First-principles data

Calculations on the reaction O-H* + SiMe3(NMe2) → O-SiMe2(NMe2)* + CH4 (first ligand exchange) on hydroxylated (101) surface of α-cristobalite SiO2, 4.9 OH nm⁻², all single silanols (1.63 nm² cell) with ωB97M-V//r2SCAN+rVV10 with a CCSD(T) cluster correction (remark: r2SCAN+rVV10 missed its lab check on barriers; a higher saddle may lie on the way) yield an activation barrier from the adsorbed state of 2.17 eV, an apparent barrier referenced to separated reactants of 1.23 eV and a backward barrier from the adsorbed products of 3.25 eV.

With HSE06-D3(BJ)//r2SCAN+rVV10, we obtain for the reaction N-H* + N-Hf(NEtMe)3* → (N)2Hf(NEtMe)2* + HNEtMe (later ligand exchange; following N-H* + Hf(NEtMe)4 → N-Hf(NEtMe)3* + HNEtMe; the grafted Hf is bonded to one NH and one NH2 of the surface) on β-Si3N4(0001) with 6.0 NH2 and 6.0 NH per nm² (1.50 nm² cell) (remark: r2SCAN+rVV10 missed its lab check on barriers) an activation energy of 0.62 eV and a backward barrier from the adsorbed products of 0.65 eV.